| Crystal | Symmetry | System | Functional | Remark | Result | experimental value |
|---|---|---|---|---|---|---|
| SiC | P63/mmc | - | r2SCAN+rVV10 | - | heat of formation 0.2 eV atom⁻¹ | SiC (phase not stated): formation enthalpy -65.3 kJ/mol (298 K, marked uncertain) |
| LuOI | #129 | - | r2SCAN+rVV10 | - | net spin moment 0.0 μB/atom | - |
| Na3BP2 | #14 | - | DFT (r2SCAN) | - | D_calc 1.73 g/cm3; decomposition energy ΔEd (compound minus competing phases) 2 meV per atom; E_coh 3.18 eV atom⁻¹ | density 1.696 g/cm³ (monoclinic, single crystal, X-ray density) |
| LiAlS4 | #14 | compare: mixture | DFT-PBEsol | - | DFT energy gap at the PBEsol level 1.30 eV | - |
| K2Hg3Sn2F12 | C2/m | - | HSE06, on the structure from r2SCAN | - | electronic contribution to the relative permittivity at the HSE06 level 2.85 | - |
| TlPbTe2Cl2 | #11 | - | r2SCAN+rVV10 | - | heat of formation -0.8 eV atom⁻¹ | - |
| ThSb | Pm-3m | - | r2SCAN+rVV10 | - | highest magnetic moment on any atom 0.34 Bohr magnetons; magnetic polarization J 0.14 T; magnitude of the spin polarization at the Fermi level 3 %; energy of the lowest non-ferromagnetic order relative to the ferromagnetic state 22 meV per magnetic atom | - |
| TlAsO3 | #148 | - | r2SCAN+rVV10 | - | electron density-of-states effective mass 3.31 m₀; effective electron mass mn* in the direction of lowest mass 0.64 m₀; heaviest principal electron mass 3.93 m₀; CB to CB+1 separation ΔE at the CBM k-point 1.41 eV; valence-band DOS effective mass 0.60 m₀; effective hole mass mh* along the direction of smallest mass 0.28 m₀ | - |
| Ba2CaB6O12 | R-3 | - | hybrid DFT (HSE06) | without LO-TO splitting | maximum zone-center phonon frequency (no LO-TO splitting) 1554 1/cm | - |
| V3AsN | Cmcm | - | r2SCAN+rVV10 | - | heat of formation -0.9 eV atom⁻¹ | - |
| stannite Cu2ZnSiTe4 | - | - | DFT (r2SCAN) | - | net spin moment 0.0 μB/atom | - |
| ScNbOs2 | #225 | - | phonons alone in PBEsol, at 300 K | - | electron mean free path at 300 K 78.1 nm | - |